According to Meep, on r2SCAN with the gap of G0W0@r2SCAN, BiCoTeO6 in #163 (gap: G0W0, wavelength: 365, period: 100, width: 30, height: 150) has a 365 nm extinction ratio as a wire-grid polarizer of 4.8 dB and a wire-grid transmission for the passed polarisation at 365 nm of 87 %.

At the Meep, on r2SCAN level, Y6Tl2C in #225 shows a 365 nm extinction ratio as a wire-grid polarizer of 22.7 dB and a wire-grid transmission for the passed polarisation at 365 nm of 66 %.

At the Meep, on r2SCAN+U with the gap of HSE06 level, Ag2V2O7 in #15 shows a 365 nm extinction ratio as a wire-grid polarizer of 3.3 dB and a wire-grid transmission for the passed polarisation at 365 nm of 85 %.

According to Meep, on r2SCAN+U with the gap of HSE06, Ba2ErV3O11 in #14 has a 365 nm extinction ratio as a wire-grid polarizer of 0.0 dB and a wire-grid transmission for the passed polarisation at 365 nm of 96 %.

According to Meep, on r2SCAN, CaNi4Sb2 in #140 has a 365 nm extinction ratio as a wire-grid polarizer of 23.4 dB and a wire-grid transmission for the passed polarisation at 365 nm of 65 %.

According to Meep, on r2SCAN, V5GeB2 in #140 has a 365 nm extinction ratio as a wire-grid polarizer of 36.3 dB and a wire-grid transmission for the passed polarisation at 365 nm of 64 %.

According to Meep, on r2SCAN, LaMg4Rh2 in P42/mnm has a 365 nm extinction ratio as a wire-grid polarizer of 23.4 dB and a wire-grid transmission for the passed polarisation at 365 nm of 67 %.

According to Meep, on r2SCAN, MgNi4As2 in #136 has a 365 nm extinction ratio as a wire-grid polarizer of 24.6 dB and a wire-grid transmission for the passed polarisation at 365 nm of 65 %.

At the Meep, on r2SCAN level, Heusler Ni2MnGe in #225 shows a 365 nm extinction ratio as a wire-grid polarizer of 33.7 dB and a wire-grid transmission for the passed polarisation at 365 nm of 64 %.

According to Meep, on r2SCAN with the gap of HSE06, Ga4C3 in #166 has a 365 nm extinction ratio as a wire-grid polarizer of 8.4 dB and a wire-grid transmission for the passed polarisation at 365 nm of 83 %.

According to Meep, on r2SCAN+U with the gap of HSE06, Li4Ni3Ti3Nb2O16 in #1 (gap: HSE06, wavelength: 365, period: 100, width: 30, height: 150) has a 365 nm extinction ratio as a wire-grid polarizer of 0.1 dB and a wire-grid transmission for the passed polarisation at 365 nm of 96 %.

At the Meep, on r2SCAN with the gap of HSE06 level, Ag2CdSnSe3S in #8 shows a 365 nm extinction ratio as a wire-grid polarizer of 7.5 dB and a wire-grid transmission for the passed polarisation at 365 nm of 82 %.

At the Meep, on r2SCAN level, Nd4HgS2 in #63 shows a 365 nm extinction ratio as a wire-grid polarizer of 15.5 dB and a wire-grid transmission for the passed polarisation at 365 nm of 63 %.

At the Meep, on r2SCAN+rVV10 level, Ca2Pt2Zn in #71 shows a 365 nm extinction ratio as a wire-grid polarizer of 20.8 dB and a wire-grid transmission for the passed polarisation at 365 nm of 64 %.

According to Meep, on r2SCAN, Y2Ni2Se in #166 has a 365 nm extinction ratio as a wire-grid polarizer of 23.4 dB and a wire-grid transmission for the passed polarisation at 365 nm of 65 %.

At the Meep, on r2SCAN+rVV10 level, Re3N in #187 (gap: HSE06, wavelength: 365, period: 100, width: 30, height: 200) (remark: a lower bound) shows a 365 nm extinction ratio as a wire-grid polarizer of 66.5 dB.

According to Meep, on r2SCAN, Sc4Pt2In5 in #55 has a 365 nm extinction ratio as a wire-grid polarizer of 28.4 dB and a wire-grid transmission for the passed polarisation at 365 nm of 66 %.

At the Meep, on r2SCAN level, SrLaIr in Pnma shows a 365 nm extinction ratio as a wire-grid polarizer of 28.0 dB and a wire-grid transmission for the passed polarisation at 365 nm of 65 %.

According to Meep, on r2SCAN, CoSn2 in #140 (gap: HSE06, wavelength: 365, period: 100, width: 30, height: 150) has a 365 nm extinction ratio as a wire-grid polarizer of 46.5 dB and a wire-grid transmission for the passed polarisation at 365 nm of 60 %.

According to Meep, on r2SCAN+rVV10, MnIrO4 in #109 (gap: own, wavelength: 365, period: 100, width: 30, height: 150) has a 365 nm extinction ratio as a wire-grid polarizer of 14.5 dB and a wire-grid transmission for the passed polarisation at 365 nm of 71 %.

According to Meep, on r2SCAN with the gap of HSE06, Bi2O2Te in I4/mmm has a 365 nm extinction ratio as a wire-grid polarizer of 45.9 dB and a wire-grid transmission for the passed polarisation at 365 nm of 60 %.

At the Meep, on r2SCAN with the gap of HSE06 level, InIr2O6 in #11 shows a 365 nm extinction ratio as a wire-grid polarizer of 12.2 dB and a wire-grid transmission for the passed polarisation at 365 nm of 68 %.

According to Meep, on r2SCAN, Ca2TiRuO6 in P21/c has a 365 nm extinction ratio as a wire-grid polarizer of 12.3 dB and a wire-grid transmission for the passed polarisation at 365 nm of 71 %.

At the Meep, on r2SCAN level, Rb2Cr3Te6 in #12 shows a 365 nm extinction ratio as a wire-grid polarizer of 17.3 dB and a wire-grid transmission for the passed polarisation at 365 nm of 70 %.